Calculated properties

r2SCAN on r2SCAN+rVV10 geometries predicts that an F atom (bonded to Cl) of intact adsorbed ClF3 on ZrO$_2$($\bar{1}$11) (monoclinic, clean surface) (0.75 nm⁻² coverage) (remark: at best metastable, as a reacted form is lower; less sure, as electrons probably drifted into a level that the hole pulls down) has a Bader charge of F with the core hole (hole charge included) of 0.09 e and a ΔN$_{Bader}$ of the adsorbate (core-hole state minus ground state, overestimates charge transfer) of 0.47.

r2SCAN on r2SCAN+rVV10 geometries predicts that a surface F atom (bonded to 2 Hf, and to Hf of the adsorbate; level with the adsorbate-free surface's top heavy atom) beside intact adsorbed HfCp(NMe2)3 on monoclinic HfO$_2$(001) after fluorination, with 7.6 F atoms/nm² in bridge sites (0.95 nm⁻² coverage) (remark: one of several forms of this termination; the surface is metastable, as it has a lower form) has a Bader charge on F in the ground state of -0.78 e and a Bader charge of F with the core hole (hole charge included) of -0.05 e.